Simulation summary

crystal & symmetry & system & functional & remark & result \\
\hline
Zn$_6$SSe$_2$Te$_3$ & P3m1 & - & TASK & - & computed bandgap 1.80 eV \\
Sc9Hf2Zr & Immm & -0.75% uniaxial strain along [010] & HSEsol & - & computed bandgap 0.00 eV \\
SnNiNb & F-43m & at 4.5 GPa & DFT-r2SCAN & - & cell parameter a 5.919 Å; density 8.657 g cm⁻³; mean NN distance 2.563 Å; min. Sn–1NN distance 2.563 Å; longest Sn–neighbour distance in the first coordination sphere 2.563 Å; volume change -2.700 % \\
OsNbP & F-43m & - & DFT-HSE06 & - & electron band mass 0.28 m_0 \\
Ga$_5$In$_3$P$_2$As$_6$ & R3m & - & MACE-MPA-0+D3(BJ) (machine-learned potential) & - & G$_{VRH}$ 28.31 GPa; modulus of elasticity (Hill average) 74.32 GPa; C$_{11}$ 110.2 GPa; C$_{12}$ 45.40 GPa; C$_{13}$ 39.32 GPa; C$_{33}$ 126.4 GPa \\
Sn$_3$TeSe$_5$ & R3 & -0.75% biaxial strain in the (0001) plane & DFT (LDA) & - & atomic volume 25.5 Å3/atom \\
AuCsO$_2$ & C2/m & - & DFT (LDA) & doubtful: it includes the strain energy of another functional's geometry & enthalpy of formation -0.94 eV atom⁻¹ \\
GaSrN & P4/nmm & -3% uniaxial strain along [100] & rev-vdW-DF2 & - & electronic density of states near the Fermi level (within about 0.2 eV) 0.174 states/eV per atom; ΔE vs. the undeformed cell 5.045 meV/atom; uniaxial stress (+ tensile, − compressive) -2.904 GPa \\
GaAl4N5 & I-4 & - & DFT-PBEsol & - & elastic-constant Debye temperature T$_D$ 823.0 K \\
Sr2Ta2O7 & C2/m & - & DFT-r2SCAN & - & lowest zone-center optical phonon frequency (negative if imaginary) 74.37 cm⁻¹; average lattice thermal conductivity at room temperature 3.286 W/m-K; directionally averaged lattice thermal conductivity at room temperature without isotope scattering 3.288 W/m-K \\
SnZnCu$_2$Se$_3$Te & Cm & +1.2% biaxial strain in the (001) plane & DFT-r2SCAN & - & cell parameter a 8.331 Å; b-axis lattice constant 8.268 Å; c-axis length 7.071 Å; density 5.689 g cm⁻³; mean NN distance 2.469 Å; min. Zn–1NN distance 2.485 Å \\
MoBa$_2$O$_4$ & I4/mmm & - & SevenNet-l3i5 (machine-learned potential) & without LO-TO splitting & highest optical phonon frequency at Γ 527 cm⁻¹ \\